Computed values

When the (21-1) facet of Ag7CuPd2 [#6] is calculated with r2SCAN meta-GGA (remark: on the first side of (21−1), nearest to Cu and Pd), the r2SCAN final-state (FS) energy of H2 split into neighbouring adsorbates is -0.45 eV. When the (001) facet of Mo2TiSi6 [#21] is calculated with r2SCAN meta-GGA (remark: on the MoSi2 side of (001), nearest to Mo and Si), the r2SCAN final-state (FS) energy of H2 split into neighbouring adsorbates is -0.43 eV.